First-principles data

Be on Zr's site in amorphous Ni50Zr50, mean over sites
functional: DFT-r2SCAN
remark: a learned potential made the glass
Be magnetic moment: 0 μ_B
first-neighbour distance of the Be atom: 2.33 Å

Be_i in amorphous Ru50Zr50, seeded in the largest open-volume sites and relaxed, site-averaged
functional: DFT-r2SCAN
remark: a learned potential made the glass
μ(Be) at the equilibrium site: 0 μ_B
shortest Be–X distance (X = any atom), relaxed geometry: 2.25 Å

Be atom occupying an Ta site in amorphous Ta39Al14N47, averaged over sites
functional: DFT-r2SCAN
remark: a learned potential made the glass
Be magnetic moment: 0 μ_B
first-neighbour distance of the Be atom: 1.66 Å